DFT results

compound; system; functional; remark; ¹⁷O quadrupole coupling C_Q (eQV_zz/h) [MHz]
reduced-density amorphous InGaZnO₄ (ρ = 5.24 g cm⁻³); O atom (bonded to 2 In and 1 Ga at 1.82 to 2.18 Å), defect-free, quenched sample 4; HSE06 on r²SCAN geometries; "such values missed their lab check; a learned potential made the glass; the sign means little, as η is near 1"; 5.17